crystal  symmetry  system  functional  remark  result
Al3B3Sb4As2  P3m1  -1.6% biaxial strain in the (0001) plane  r²SCAN+SOC  -  DOS near EF (about ±0.4 eV) 0.120 states/eV per atom; strain energy 5.902 meV per atom; average in-plane stress (tensile positive) -2.656 GPa
Br4FeNa2  No. 65  magnetic configuration: parallel  DFT-LDA  -  DOS near EF (about ±0.4 eV) 0.565 states/eV per atom; spin polarization P close to the Fermi level -99.95 %; maximum site-projected spin moment 3.501 Bohr magnetons
Pb3S4Zn  No. 166  -  HSE06 hybrid DFT  -  mean atomic volume 23.8 A^3/atom
LiH3N3C3Se3Cl  No. 160  at 8 GPa  HSE06+D3  -  calculated smallest valence-to-conduction band gap at the same k-point 1.973 eV
InMg2Rh3  No. 123  -  r2SCAN meta-GGA  -  volumetric mass density 8.522 g/cm^3; average distance from each atom to its closest neighbor 2.703 Å; lattice constant a 3.138 Å; lattice parameter c 9.343 Å; average distance from the Mg site to its 14 nearest neighbors 2.881 Å
LaRh4Si4Sm  No. 65  under biaxial strain of +1% in the (010) plane  HSE06 hybrid DFT  -  DOS near EF (about ±0.2 eV) 0.484 states/eV per atom; spin polarization P close to the Fermi level 30.54 %
ordered Na0.5Li0.5ScS2  No. 156  at 4 GPa  DFT (PBEsol)  -  mean atomic volume 17.6 A^3/atom
IrRu7  No. 225  -  r2SCAN meta-GGA  -  ΔEf 0.07 eV per atom
C4H24Cl2N8NiO8Te4  No. 2  -  rVV10  -  isotropic shear modulus μ (Hill approximation) 10.37 GPa; polycrystalline Young's modulus (Hill) 25.88 GPa; maximum site-projected spin moment 0.745 Bohr magnetons; Hill-averaged Poisson ratio 0.248
Ac2S2Te  No. 164  -  DFT (PBEsol)  -  lattice constant a 4.845 Å; lattice parameter c 7.887 Å; volumetric mass density 6.687 g/cm^3; average distance from each atom to its closest neighbor 3.020 Å
AgHgPd2  No. 225  -  HSE06 hybrid DFT  -  calculated band gap 0.00 eV
Au2Ge2U  No. 139  -  SevenNet-0 (machine-learned potential)  not the ground state; without LO-TO splitting  highest optical phonon frequency at Γ 300 cm^-1
BaCd2Cs2Te4  No. 12  -  rSCAN  -  calculated band gap 1.80 eV
Ag3Co3Mo2  No. 38  -1.5% [010] uniaxial strain  r2SCAN meta-GGA  -  DOS near EF (about ±0.2 eV) 0.667 states/eV per atom; spin polarization P close to the Fermi level 27.97 %; maximum site-projected spin moment 1.553 Bohr magnetons
AgCd4Cu3Hf4Mg4  No. 215  -  PET-MAD-S 1.6 (machine-learned potential)  -  ΔEf -0.04 eV per atom
Al5CoPtTa  No. 25  fixed TaCoNiAl5 cell  r2SCAN meta-GGA  -  DOS near EF (about ±0.2 eV) 0.353 states/eV per atom; isotropic shear modulus μ (Hill approximation) 99.38 GPa; polycrystalline Young's modulus (Hill) 253.8 GPa; Hill-averaged Poisson ratio 0.277; speed of sound (longitudinal, polycrystalline) 6.129 km s⁻¹; polycrystalline transverse sound velocity 3.405 km s⁻¹
NbW2Re4  I4mm  -  MS-PBEl  doubtful: it includes the strain energy of another functional's geometry  ΔEf 0.10 eV per atom
Nb2PdTe6  No. 12  -3% [010] uniaxial strain  r²SCAN+rVV10  -  lattice constant a 13.84 Å; cell length b 3.467 Å; lattice parameter c 11.33 Å; volumetric mass density 7.274 g/cm^3; average distance from each atom to its closest neighbor 2.718 Å; distance from palladium to the closest atom in its first coordination shell 2.630 Å
Ge2Ni2Ru5Si2  No. 156  -  PET-OMat-S (machine-learned potential)  -  ΔEf -0.20 eV per atom
ordered Si0.125Ge0.875P2  No. 148  -  PET-OMat-S (machine-learned potential)  without LO-TO splitting  highest optical phonon frequency at Γ 469 cm^-1
NiPtSi2Ti2  No. 160  +2.4% [11-20] uniaxial strain, lateral dimensions fixed  HSE06 hybrid DFT  -  calculated smallest valence-to-conduction band gap at the same k-point 1.739 eV; median energy of optical excitations 3.429 eV
Fe7Ni  No. 139  -  DFT-LDA  -  ΔEf 0.05 eV per atom
PbSn2Te3  No. 164  -  r2SCAN meta-GGA  -  mean atomic volume 33.2 A^3/atom
KSnH  P21/m  -  r2SCAN meta-GGA  without LO-TO splitting  highest optical phonon frequency at Γ 1516 cm^-1